Computed values

formula	symmetry	measured	method	energy of cohesion [eV/atom]
Ba4Ga4SnSe12	P-42_1c	-	r²SCAN	3.92
KTiO(AsO4)	Pna2_1	-	r²SCAN+rVV10	5.28
zircon-type ScPO4	I41/amd	-	r²SCAN	6.29
BaV2O6·H2O	P2_12_12_1	-	r²SCAN	5.38
rocksalt EuSe	-	cohesive energy = 861.8 kJ/mol (atomisation enthalpy at 298.15 K, weighted average of three measurements, Knudsen effusion mass spectrometry)	r²SCAN+rVV10	4.90
hexagonal YAlO3	-	-	r²SCAN	6.77
tetragonal Mn2B	-	-	r²SCAN+rVV10	4.72
TaCl5	C2/m	-	r²SCAN+rVV10	4.14